Calculated properties

Calculations on substitutional Zn on the Al site (5-fold site) in Y₃Ag₃Al₈ [C2/m] (on 1 of 16 sublattice sites) with hybrid DFT (HSE06) yield a density of states within about 0.4 eV of the Fermi energy of 0.238 states/eV per atom. With SOGGA, we obtain for La₂ZnN₂ [I4/mmm] a density of states within about 0.4 eV of the Fermi energy of 0.350 states/eV per atom.